Relaxed structures from a DFT study of the aqueous cleavage of the Al-N bond of AlF2(H2O)-NHAl(OH)2(H2O) (a cluster model of AlN) by water; 3 further explicit waters, hydrolysis

They can include metastable forms and fragments. Learned potentials proposed many of the starting structures.

The reactants' complex (2 Al, 2 F, 15 H, 1 N and 8 O atoms, singlet), relaxed in B3LYP-D4 in a continuum of water:
28
pbc="F F F"
O 0.76 2.199 1.535
Al -0.286 1.424 0.351
O 0.394 1.747 -1.247
O -2.006 1.737 0.524
N -0.198 -0.483 0.501
Al -0.543 -1.503 -1.097
O -2.201 -2.241 -0.357
F -1.501 -0.768 -2.323
F 0.122 -3.08 -1.218
O 3.223 -1.078 -0.425
O 1.05 -0.717 -1.907
O 3.147 0.915 1.436
O -3.756 -0.278 0.362
H 0.444 2.281 2.446
H 0.942 2.532 -1.378
H -2.347 2.64 0.473
H 2.295 1.426 1.496
H -0.806 -0.783 1.27
H -2.12 -2.866 0.381
H -2.863 -1.527 -0.069
H 3.185 -0.359 0.26
H 3.188 -1.907 0.077
H 1.895 -0.909 -1.4
H 0.942 0.278 -1.846
H 0.754 -0.708 0.81
H 3.831 1.579 1.266
H -4.404 -0.064 -0.327
H -3.143 0.511 0.405

The products' complex (2 Al, 2 F, 15 H, 1 N and 8 O atoms, singlet), relaxed in B3LYP-D4 in a continuum of water:
28
pbc="F F F"
O -2.113 -2.041 -0.99
Al -1.177 -1.278 0.262
O -1.398 -1.805 1.892
O -1.515 0.498 0.093
N 0.698 -1.403 -0.203
Al 0.913 1.099 2.714
O -0.465 1.887 1.951
F 1.671 2.105 3.862
F 0.385 -0.306 3.553
O 1.975 0.662 1.386
O 1.884 1.813 -1.092
O -0.616 1.402 -2.13
O -0.975 -1.072 -3.309
H -2.197 -3.005 -0.997
H -0.84 -1.377 2.566
H -1.216 0.918 -0.796
H -1.136 1.094 0.846
H 1.257 -0.733 0.365
H 1.086 -2.338 -0.043
H -1.135 2.293 2.519
H 0.872 -1.175 -1.187
H 2.883 0.401 1.596
H 2.624 1.417 -1.576
H 1.93 1.415 -0.184
H -0.661 0.563 -2.651
H 0.329 1.515 -1.857
H -1.611 -1.062 -4.04
H -1.455 -1.488 -2.55

The products' complex (2 Al, 2 F, 15 H, 1 N and 8 O atoms, singlet), relaxed in B3LYP-D4 in a continuum of water:
28
pbc="F F F"
O 0.28 -1.594 -3.388
Al 0.579 -0.949 -1.76
O 0.313 -1.892 -0.249
O 1.105 0.759 -1.525
N 2.524 -1.611 -1.932
Al -0.95 1.296 1.83
O 0.248 -0.268 1.758
F -2.076 2.667 1.961
F 0.218 1.979 2.976
O -2.052 0.313 0.735
O -0.014 2.133 0.322
O -1.288 -0.356 -1.567
O -1.824 0.406 3.458
H -0.627 -1.517 -3.712
H 0.443 1.57 -0.408
H 2.05 0.957 -1.555
H 0.263 -0.913 0.967
H 3.107 -1.401 -1.117
H 2.572 -2.626 -2.067
H 1.168 -0.078 1.992
H 2.999 -1.198 -2.741
H -2.92 0.725 0.633
H 0.97 -2.563 -0.022
H 0.628 2.808 0.59
H -1.607 -0.066 -0.612
H -1.555 0.351 -2.172
H -1.808 0.938 4.27
H -2.747 0.132 3.336

The reactants' complex (2 Al, 2 F, 15 H, 1 N and 8 O atoms, singlet), relaxed in B3LYP-D4 in a continuum of water:
28
pbc="F F F"
O 2.926 0.347 -0.79
Al 2.093 -0.568 0.471
O 1.546 0.409 1.857
O 3.028 -1.974 0.914
N 0.435 -0.859 -0.392
Al -0.671 0.663 -1.095
O -2.085 0.303 0.225
F -1.493 2.094 -1.727
F -1.434 -0.428 -2.298
O -1.028 -0.166 2.639
O 0.889 1.068 -2.242
O 0.088 1.894 0.282
O -3.435 -1.677 -1.069
H 3.747 0.83 -0.627
H 2.178 0.734 2.513
H 2.751 -2.483 1.688
H 0.628 1.501 1.029
H -0.171 -1.42 0.214
H -2.702 -0.421 -0.048
H -1.761 0.095 1.148
H -0.064 -0.025 2.464
H -1.104 -1.091 2.918
H 1.776 0.91 -1.782
H 0.904 1.969 -2.6
H 0.587 -1.459 -1.209
H -0.534 2.531 0.664
H -2.788 -1.341 -1.731
H -4.307 -1.434 -1.415
